Calculated properties

We ran DFT (PBEsol) on SiTi₂Zn₃ [#69] and found that its enthalpy of formation is -0.39 eV/atom.

We ran r2SCAN+rVV10 on the (100) surface of Se₄Sn₃Sr [#221] and found that its surface energy σ is 0.37 J m⁻².

We ran r2SCAN+rVV10 on TcCCl7 [P-1] and found that its crystal density is 2.75 g/cm³, its energy relative to the most stable decomposition products is 111 meV/atom and its E_coh is 3.22 eV/atom.

When O₅SbW [#9] is calculated with r2SCAN+rVV10, the crystal density is 7.34 g/cm³, the energy relative to the most stable decomposition products is 32 meV/atom and the E_coh is 5.61 eV/atom.

When Mo₁₉O₄₉ [#1] is calculated with r2SCAN+U, the calculated band gap is 0.81 eV.

We ran r2SCAN meta-GGA on Ru3Au5 [Pmmn] and found that its calculated band gap is 0.00 eV.

We ran r2SCAN+rVV10 on CuI₆ORu₂ [#10] (remark: the magnetic order is undecided) and found that its largest site-resolved magnetic moment is 0.59 μB, its magnetic polarization J is 0.03 T and its abs(P(EF)) is 46 %.

We ran r2SCAN meta-GGA on HfMn₂Se₄ [#65] and found that its volume per atom is 22.8 Å3/atom.

We ran r2SCAN meta-GGA on Ca₅Co₆LaN₆ [#115] and found that its largest site-resolved magnetic moment is 1.41 μB, its magnetic polarization J is 0.00 T, its abs(P(EF)) is 0.00 % and its E(lowest non-FM order) − E(FM) is -168 meV per magnetic atom.

When CoF₄Li [#14] is calculated with r2SCAN meta-GGA, the bulk modulus B is 69 GPa.

When LiMnAs [P4/nmm] is calculated with r2SCAN+rVV10, the modulus of elasticity in shear is 33 GPa and the modulus of elasticity in tension is 79 GPa.

When Mn2FeN2 [I4/mmm] is calculated with r2SCAN meta-GGA, the crystal density is 6.25 g/cm³, the energy relative to the most stable decomposition products is 8 meV/atom, the E_coh is 4.60 eV/atom and the total density of states (TDOS) at EF is 0.26 per eV per atom.